First-principles data

1. clean Cu(100), ordered monolayer of the phosphonic acid C6H7O3P (R-PO(OH)2 → RPO3H* + ½ H2, R = phenyl), 4.51 molecules/nm², 2 per cell: rev-vdW-DF2 (remark: not checked against measurements) average reaction energy per adsorbate (uncoated surface and gas as reference, negative = favourable) -1.97 eV, reaction energy per unit area relative to the uncoated surface and gas-phase molecules (negative = favorable) -8.9 eV/nm², bare-substrate work function 4.81 eV
2. bare α-Al2O3(0001), ordered monolayer of the thiol C11H22S (R-SH → RS* + H*, R = undec-10-enyl, H* on a surface anion), 2.56 molecules per nm², 1 per cell: r2SCAN+rVV10 on rev-vdW-DF2 geometries (remark: not checked against measurements) average reaction energy per adsorbate (uncoated surface and gas as reference, negative = favourable) -2.40 eV
3. clean W(110), ordered monolayer of the amine C8H19N (R-NH2 → RNH2*, R = octyl), 4.72 molecules/nm², 1 per cell: r2SCAN+rVV10 on rev-vdW-DF2 geometries (remark: not checked against measurements) average reaction energy per adsorbate (uncoated surface and gas as reference, negative = favourable) -1.76 eV, bare-substrate work function 5.02 eV
4. bare (-111)-oriented monoclinic HfO₂ surface, ordered monolayer of the phosphonic acid C11H25O3P (R-PO(OH)2 → RPO3H* + H*, R = undecyl, H* on a surface anion), 4.58 molecules/nm², 2 per cell: rev-vdW-DF2 (remark: not checked against measurements; a proton has passed between the heads, so the equation gives their average form) average reaction energy per adsorbate (uncoated surface and gas as reference, negative = favourable) -3.43 eV, reaction energy per unit area relative to the uncoated surface and gas-phase molecules (negative = favorable) -15.7 eV/nm²
5. clean Mo(110), ordered monolayer of the thiol C12H10S (R-SH → RS* + ½ H2, R = biphenyl-4-yl), 4.09 molecules/nm², 2 per cell: BEEF-vdW on rev-vdW-DF2 geometries (remark: not checked against measurements) average reaction energy per adsorbate (uncoated surface and gas as reference, negative = favourable) -2.67 eV, bare-substrate work function 4.80 eV
6. clean Au(111), ordered monolayer of the alkyne C20H38 (R-C≡CH → RCC* + ½ H2, R = octadecyl), 4.58 molecules/nm², 1 per cell: optB88-vdW on rev-vdW-DF2 geometries (remark: not checked against measurements; without the herringbone reconstruction) average reaction energy per adsorbate (uncoated surface and gas as reference, negative = favourable) -1.84 eV
7. clean Co(0001), ordered monolayer of the amine C6H7N (R-NH2 → RNH2*, R = phenyl), 4.76 molecules/nm², 2 per cell: optB88-vdW on rev-vdW-DF2 geometries (remark: not checked against measurements) average reaction energy per adsorbate (uncoated surface and gas as reference, negative = favourable) -0.92 eV
8. anatase-type TiO₂ with a clean exposed (101) plane, ordered monolayer of the carboxylic acid C9H18O2 (R-COOH → RCOO* + H*, R = octyl, H* on a surface anion), 2.58 molecules/nm², 1 per cell: BEEF-vdW on rev-vdW-DF2 geometries (remark: not checked against measurements) average reaction energy per adsorbate (uncoated surface and gas as reference, negative = favourable) -1.40 eV